r2SCAN run on Y₂AgAu₃Al₄(0 0 1) slab [P4̄m2, No. 115], Al-terminated, with AgAu beneath finished: electron work function = 3.97 eV
r²SCAN with HSE06 band edges run on Sr₃Al₃Ge₂SbO₁₄ [P321, No. 150], substitutional Mg on the Al site (remark: further charges may be stable) finished: unpaired electron count at charge 0 = 1, unpaired electron count at charge -1 = 0.00
r²SCAN with HSE06 band edges run on karrooite (MgTi2O5) [Cmcm], Mg vacancy finished: unpaired electron count at charge +3 = 1, unpaired electron count at charge +2 = 2, unpaired electron count at charge +1 = 1, unpaired electron count at charge 0 = 0.00, unpaired electron count at charge -2 = 0.00
r2SCAN run on Hf₃NiSb₇(1 0 0) slab [Pnma, No. 62], Sb-terminated, with Sb and Ni beneath finished: electron work function = 4.97 eV